Computed values

chalcopyrite CuAlSe2 in No. 122, Cu vacancy migration, ion charge: 1, path: the easiest / HSE06 on a learned potential's paths / migration barrier: 0.79 eV